Computed values

Q: What does PET-MAD-S 1.6 (machine-learned potential) give for Cd$_2$Zn$_2$Y$_2$Mg (C2/m)?
A: The bulk modulus B$_0$ is 60 GPa.

Q: What does GAM give for a (010)-oriented In$_3$Rh$_2$Ir surface (Cmmm) (19.7-Å-thick slab)?
A: The work function Φ is 4.4 eV.

Task: estimate the HSE06 hybrid DFT result for neutral Si$_{Ge}$ (site 2 of 2) in Ge$_2$Si$_3$C$_3$ (Pm) (32-atom supercell, elemental reference states) (remark: doubtful: it includes the strain energy of another functional's geometry).
Answer: formation energy E$_f$ -0.3 eV

Task: estimate the HSE06 hybrid DFT result for a (100)-oriented ZnP$_2$ surface (Pna2$_1$) (18.4-Å-thick slab).
Answer: avg. NN distance r$_{NN}$ 2.235 angstrom, film thickness (nucleus to nucleus) 16.70 angstrom and shortest interatomic distance d$_{min}$ 2.168 angstrom

Q: What does r2SCAN meta-GGA give for a (110)-oriented Zn$_2$CoSc$_3$ surface (P4/mmm) (6.8-Å-thick slab) (remark: doubtful)?
A: The surface energy γ is 1.6 J/m^2.

Task: estimate the BEEF-vdW result for Cd$_{Ga}$ in GaAu$_2$Mn (Fm$\bar{3}$m) (1 of 8 replaced).
Answer: substitutional energy 0.0 eV

Task: estimate the DFT (PBEsol) result for GaNa$_3$H$_6$ (Fm$\bar{3}$m).
Answer: volume 12 Å³/atom

Task: estimate the PET-MAD-S 1.6 (machine-learned potential) result for Bi$_4$Sc$_2$Ag$_5$Li (C2/m).
Answer: S-wave velocity of the polycrystalline material 1.420 km s⁻¹ and Debye temperature Θ$_D$ from the average sound velocity 168.5 K